compound	space group	system	method	result
alpha-cobalt orthosilicate	-	-	r2SCAN meta-GGA	computed direct band gap 1.36 eV
tungsten tetraboride	P6_3/mmc	face: (0 0 1), rich: B	r2SCAN meta-GGA	minimum surface energy among (001) terminations at the B-rich end of the chemical potential range 3.22 J/m^2; work function Φ of the lowest-energy (001) surface termination at the B-rich limit 5.67 eV